Calculations on the gas-phase dissociative electron attachment e⁻ + Si(vinyl)F2 → Si(vinyl)F + F⁻ with B2GP-PLYP-D3(BJ)//ωB97X-D3(BJ) (remark: not checked against measurements) yield a thermochemical threshold energy at 0 K of 1.69 eV. Calculations on ZnO [P6₃mc, hexagonal] (B4 structure, fully relaxed (pure) shear in the (10-11)[-12-10] system) with r2SCAN yield a distance between the Zn-O neighbours that the load stretches most (at 17.5% shear strain) of 1.981 Å, a distance between the Zn-O neighbours that the load stretches most (at 21% shear strain) of 1.986 Å, a distance between the Zn-O neighbours that the load stretches most (at 24.5% shear strain) of 1.991 Å, a distance between the Zn-O neighbours that the load stretches most (at 26.4% shear strain) of 1.997 Å, a distance between the Zn-O neighbours that the load stretches most (at 28% shear strain) of 2.001 Å and a distance between the Zn-O neighbours that the load stretches most (at 28.9% shear strain) of 2.007 Å. With r²SCAN+rVV10, we obtain for the reaction O-Hf(C5H5)(NMe2)2* + MeOH → O-Hf(C5H5)(NMe2)(OMe)* + HNMe2 (co-reactant's ligand exchange; following O-H* + HfCp(NMe2)3 → O-Hf(C5H5)(NMe2)2* + HNMe2; the grafted Hf is bonded to one O of the surface) on α-cristobalite SiO₂(101) with 4.9 single Si-OH groups per nm² (cell cross-section 1.63 nm² parallel to the surface) (remark: not checked against measurements) an adsorption energy before reaction (negative if bound) of -0.84 eV, a reaction energy (from the separated reactants to the separated products) of -0.54 eV, a reaction energy (from the separated reactants to the separated products, at the best site found) of -0.75 eV, a reaction energy (from the separated reactants to the adsorbed products, before desorption) of -0.78 eV and a desorption energy of the gaseous product of 0.23 eV. With ωB97M-V/SMD//B3LYP-D4, we obtain for the first intermediate in the aqueous cleavage of the Si-C bond of Si(OSiH3)2(OH)-CH3 (a cluster model of a low-k organosilicate) by acid hydrolysis with H3O⁺ (3 further explicit waters, etchant at 1 mol/L, dissociative path; at this point: with the bond broken and nothing in its place) a Si-C Wiberg bond order (bond to the leaving group) of 0.04, an intrinsic atomic orbital charge on the central Si of 1.95 e and an intrinsic atomic orbital charge on the leaving C of -0.68 e. With B2GP-PLYP-D3(BJ)//ωB97X-D3(BJ), we obtain for the gas-phase dissociative electron attachment e⁻ + SiF3(hfac) → SiF3⁻ + hfac (hfac: hexafluoroacetylacetonato) (remark: not checked against measurements) a thermochemical threshold energy at 0 K of 2.45 eV. With PBEsol ΔSCF on r²SCAN+rVV10 geometries, we obtain for a C atom (in CH3Cl2Si; bonded to 3 H and Si) of reacted SiMeCl3 (split into CH3Cl2Si (on O) and Cl (with no bond to the surface)) on am-Al₂O₃ with a surface OH concentration of 7.2 per nm² (at a coverage of 0.90/nm²) (remark: its lab check passed, but had no case like this; one small patch, and a learned potential made the glass; the surface is metastable, as it has a lower form; other products may be lower) a core-level C 1s binding energy (from the vacuum level of the adsorbate-free surface, calibrated to one measured line) of 289.57 eV. Calculations on Si (Fd-3m) doped with 1.85 at.% substitutional Al (9.2×10²⁰ cm⁻³) (periodic charge-neutral doping, pristine r2SCAN lattice constants, SOC not included) with HSE06 on r²SCAN geometries (remark: this method missed its lab check) yield a calculated change in the band gap (undoped host with as many holes in jellium) of -0.014 eV, an optical effective mass (undoped host with as many holes in jellium) of 0.372 m_e and a unscreened plasma energy (undoped host with as many holes in jellium) of 1.85 eV. With r²SCAN+rVV10, we obtain for CH₄ adsorbed on aminated monoclinic HfO₂(001), with 3.8 bridging NH₂ and 3.8 bridging OH per nm² (0.95 intact molecules per nm²) (remark: the surface is metastable, as it has a lower form) a shortest nonbonded distance from adsorbate H to surface Hf of 3.05 Å and a largest change in C-H bond length on adsorption of 0.004 Å. Calculations on one Mg atom replacing one Al atom 5.4 Å under the Al-terminated (110) face of Al₃Ti with r²SCAN+rVV10 on rescaled rev-vdW-DF2 geometries (remark: the same calculation in rev-vdW-DF2 missed its lab check on pure metals) yield a substitution energy (Mg taken from solid Mg, Al returned to solid Al) of 1.21 eV. Calculations on C incorporated on the N sublattice in wurtzite AlN [P6₃mc, hexagonal] (total spin moment of 1 μB in the 0 charge state and 0 μB in the -1 charge state) with DD-r²SCAN (remark: this level is far from its measurements; such values missed their lab check) yield a relaxation energy (charge 0, from the geometry of charge -1) of 0.81 eV, a Huang Rhys factor (charge 0, from the geometry of charge -1) of 12, an effective phonon energy (charge 0, along the 0/-1 configuration coordinate) of 62 meV, a relaxation energy (charge -1, from the geometry of charge 0) of 0.87 eV, a Huang Rhys factor (charge -1, from the geometry of charge 0) of 12 and an effective phonon energy (charge -1, along the 0/-1 configuration coordinate) of 67 meV. Calculations on gaseous RuFCl2 (name: dichlorofluororuthenium) with CCSD(T)//ωB97X-D3(BJ) (remark: not checked against measurements) yield a vertical ionization energy of 9.95 eV, a vertical electron affinity of 2.86 eV, an adiabatic electron affinity of 3.59 eV and an anion vertical detachment energy of 4.14 eV. Calculations on w-Al₀.₇₅Sc₀.₂₅N:Y with Y at 16.7% of cation sites (film orientation (0001), +2% biaxial strain, Al₂₈Sc₁₂Y₈N₄₈ simulation cell, one quasi-random structure) with PBEsol (remark: not checked against measurements) yield a longitudinal sound speed along c at open circuit of 7.63 km/s. Calculations on wurtzite Ga₀.₇₅Sc₀.₂₅N with charge-compensating vacancies on 2.08% of cation sites and 2.08% of N sites (zero pressure, one Ga₃₅Sc₁₂N₄₇ SQS) with r²SCAN+rVV10 yield a lattice constant a of 3.271 Å and a lattice constant c of 5.208 Å. With r²SCAN+rVV10, we obtain for one Kr atom in hydrogenated amorphous carbon (a-C:H) with 36% H (modelled as C96H54) (at one cell's bottleneck, in a ring of 24 C atoms, centred 1.75 Å from the nearest atom of the undisturbed glass, closest contact Kr to H 2.17 Å, at the transition state) (remark: the glass is a bond-switching model) a harmonic wavenumber of the guest with the glass held still (highest mode) of 220 cm-1 and a harmonic wavenumber of the guest with the glass held still (2nd highest mode) of 80 cm-1. With r2SCAN, we obtain for an O atom (bonded to 1 Ga and 2 Zn at 1.78 to 2.02 Å) in amorphous InGaZnO₄ with a low mass density of 5.24 g cm⁻³ (quenched structure 8, no defects) (remark: such values missed their lab check; a learned potential made the glass) a quadrupole coupling C_Q of ¹⁷O of 3.87 MHz and a field-gradient asymmetry η of 0.77. Calculations on the fourth transition state in the aqueous cleavage of the Ge-O bond of GeCl3-OGeH3 (a cluster model of GeO2) by HF2⁻ (3 further explicit waters, etchant at 1 mol/L, associative path; at this point: Ge-O breaks) with ωB97M-V/SMD//B3LYP-D4 yield a Ge-O Wiberg bond order (bond to the leaving group) of 0.05, an intrinsic atomic orbital charge on the central Ge of 1.33 e and an intrinsic atomic orbital charge on the leaving O of -0.82 e. Calculations on Si interstitial within a freestanding 2H-MoS₂ monolayer with HSE06 (remark: the same atoms are lower as another defect; the spin is unsure; such sites, shapes and spins missed their lab check) yield a net spin moment (charge +1) of 3 μB. Calculations on the reaction NH2NH* → NHNH* + H* on Rh(111) with r²SCAN+rVV10//rev-vdW-DF2 (remark: the same calculation in rev-vdW-DF2 missed its lab check; the slab's lower magnetic state isn't used) yield an activation barrier from the adsorbed reactant of 1.15 eV. Calculations on a rutile TiO₂ supercell (8 formula units) with 1 Al and 1 Ta substituting for Ti atoms (lowest-energy configuration found, (110) film epitaxially strained to IrO₂, space group Cm, axes of the ideal rutile cell with a ≤ b) with PBEsol on r²SCAN+rVV10 geometries (remark: this method missed its lab check; for one orientation of the dopants) yield an optical permittivity along a of 6.64, an optical permittivity along b of 6.64 and an optical permittivity along c of 7.20. Calculations on electron-impact dissociative attachment of GeHF₂Cl gas forming GeF₂Cl and H⁻ with B2GP-PLYP-D3(BJ)//ωB97X-D3(BJ) (remark: not checked against measurements) yield a thermochemical threshold energy at 0 K of 2.95 eV. With scalar-relativistic ωB97M-V, we obtain for the Si + Se system (two neutral atoms in free space) (lowest state found, referenced to the free atoms) (remark: not checked against measurements) an interaction energy (0.5 Å apart) of 968.5 eV, an interaction energy (0.6 Å apart) of 551.0 eV, an interaction energy (0.7 Å apart) of 317.2 eV, an interaction energy (0.8 Å apart) of 193.1 eV, an interaction energy (0.9 Å apart) of 123.6 eV and an interaction energy (1 Å apart) of 81.35 eV. With r²SCAN + SOC + Boltzmann transport with a constant relaxation time, we obtain for Ta3Ru5B2 [P4/mbm] (r2SCAN structure) (remark: the same calculation in r2SCAN missed its lab check on Hall coefficients for a constant mean free path; so anisotropic that a polycrystal's value can lie far from the mean) an ordinary weak-field Hall coefficient at 295 K (negative if electron-like) (field along a) of -8.43 ×10⁻¹⁰ m³/C, an ordinary weak-field Hall coefficient at 295 K (negative if electron-like) (field along c) of 27.9 ×10⁻¹⁰ m³/C and an ordinary weak-field Hall coefficient at 295 K (negative if electron-like) (averaged over directions) of 3.69 ×10⁻¹⁰ m³/C. Calculations on a 2-atom Ti nanocluster on the CH₃-capped Si(111) surface, one CH₃ per top Si atom (adsorbed without reacting with the surface) with r²SCAN+rVV10 (remark: this method missed its lab check; may include a change of the surface itself; an atom lies within the surface; rests on an intact structure that is metastable against reacting with the surface; the flat form isn't level) yield an energy of the heaped or upright form less the flat-lying form of 1.29 eV. Calculations on CH₃CH₂CH₃(ads) → CH₃CH₂CH₂(ads) + H(ads) on IrAl(110) with mixed Al/Ir termination with RPBE//rev-vdW-DF2 yield an energy of the transition state relative to the gas-phase reactant of 1.00 eV. With r²SCAN+rVV10, we obtain for an unsupported 6-cation-layer Hf₀.₅Zr₀.₅O₂ (100) slab cleaved from the monoclinic P21/c phase (layered Hf/Zr ordering, 4 adsorbed H₂O per face, 27 Å² surface cell) (remark: this method missed its lab check) a surface energy (mean of both faces, relative to the crystal and free H2O at 0 K) of -0.96 J/m² and an energy change from the bare film (per H2O taken up, negative if favorable) of -1.297 eV. With transition-state theory on optB88-vdW//r²SCAN+rVV10, we obtain for (cyclopentadienyl)tris(dimethylamido)hafnium adsorbed on a full inhibitor layer of acetylacetone (enol) (bound by Hacac → C5H7O2* + ½ H2; 2.7 per nm²) on bare W(110) (1.48 nm² cell) (remark: not checked against measurements; with estimated vibrations) a Arrhenius activation energy of molecular desorption (250 °C) of 0.86 eV, a log10 of the rate constant of molecular desorption in s⁻¹ (150 °C) of 8.9, a log10 of the rate constant of molecular desorption in s⁻¹ (250 °C) of 10.8 and a log10 of the rate constant of molecular desorption in s⁻¹ (350 °C) of 12.2. Calculations on the aqueous conversion of [Ga(HO2)3(H2O)2] (trigonal bipyramidal, singlet, ligand bound by 3 O, protonated at O ×3) to [Ga(HO2)2(H2O2)(OH)(H2O)] (trigonal bipyramidal, singlet, ligand bound by 2 O and 1 OH, protonated at O ×3 and coordinated O) (balanced by liquid water; ligand, in any protonation state: peroxide) with ωB97M-V/SMD//B3LYP-D4 with 12 explicit outer waters and a learned potential's vibrations (remark: not checked against measurements; unsure by about 10 kJ/mol) yield a standard Gibbs energy change at 25 °C of 21.0 kJ/mol. Calculations on a Ge atom (bonded to 3 Si at 2.42 to 2.69 Å and 1 Ge at 2.48 Å; 2.0 Å from the defect's centre; 6.2 Å into the Si0.75Ge0.25 from the interface) at a Si vacancy (charge -1; spin moment 1 μB; 4.5 Å into the Si0.75Ge0.25 from the interface) in a stack of Si₀.₇₅Ge₀.₂₅(110)/SiO₂ heterostructure with the Si₀.₇₅Ge₀.₂₅ epitaxially strained to Si with PBEsol ΔSCF on HSE06 geometries (remark: atoms' shifts narrowly missed their lab check; one small model of the interface; the mean of any spin-split line) yield a core-level Ge 2p binding-energy shift (relative to the mean line inside the Si0.75Ge0.25 without the defect) of -0.28 eV. Calculations on ZB Al₀.₆₇Sc₀.₃₃N:Be (Be on 6.25% of cation sites, compensating V_N on 2.08% of N sites) (zero pressure, one Al₂₉Sc₁₆Be₃N₄₇ SQS) with HSE06 on r²SCAN+rVV10 geometries (remark: not checked against measurements) yield a highest filled level relative to the wurtzite phase's (aligned at the anions) of -0.07 eV and a lowest empty level relative to the wurtzite phase's (aligned at the anions) of -0.86 eV. With HSE06 (partly with r²SCAN force constants) + T-matrix and Boltzmann transport, we obtain for Mg at an interstitial site in diamond-cubic Ge (+2 charge state, 1 × 10²⁰ defects per cm³, excluding phonon scattering by free carriers) (remark: the same calculation in r2SCAN missed its lab check on dopants that give free carriers) a mean phonon-defect scattering rate from the force-constant change alone (0.5 THz) of 0.0021 ns⁻¹, a mean phonon-defect scattering rate from the force-constant change alone (1 THz) of 0.046 ns⁻¹, a mean phonon-defect scattering rate from the force-constant change alone (1.5 THz) of 0.38 ns⁻¹, a mean phonon-defect scattering rate from the force-constant change alone (2 THz) of 9.4 ns⁻¹, a mean phonon-defect scattering rate from the force-constant change alone (3 THz) of 37 ns⁻¹ and a mean phonon-defect scattering rate from the force-constant change alone (4 THz) of 40 ns⁻¹. Calculations on Al incorporated on the In sublattice next to H at an interstitial site in c-In₂O₃ (lowest-energy structure taken separately for each charge) with DD-r²SCAN (remark: not checked against measurements) yield a relaxation volume (charge +1, Fermi level at the valence band top) of -7.9 Å³, a relaxation volume (charge +1, Fermi level at the conduction band bottom) of -2.2 Å³, a slope of the formation energy with tensile biaxial strain in the (001) plane (charge +1, Fermi level at the valence band top, minimum over orientations) of 67 meV/%, a slope of the formation energy with tensile biaxial strain in the (001) plane (charge +1, Fermi level at the valence band top, maximum over orientations) of 121 meV/%, a slope of the formation energy with tensile strain under uniaxial stress along [110] (charge +1, Fermi level at the valence band top, minimum over orientations) of 15 meV/% and a slope of the formation energy with tensile strain under uniaxial stress along [110] (charge +1, Fermi level at the valence band top, maximum over orientations) of 53 meV/%. With r2SCAN, we obtain for an O vacancy near the interface of Hf0.5Zr0.5O2/SiO2 on Si(001) (0.1 Å into the amorphous SiO2 from interface 2, the first interface of SiO2 with Hf0.5Zr0.5O2, total charge 0, reaction: the O vacancy + H2 → 2 H on its cations) (remark: one path at one site in one model; not checked against measurements) an energy of the initial state relative to the neutral site alone and H2 in the gas of 0.63 eV, an energy of the transition state relative to the neutral site alone and H2 in the gas of 0.95 eV and an energy of the final state relative to the neutral site alone and H2 in the gas of -1.54 eV.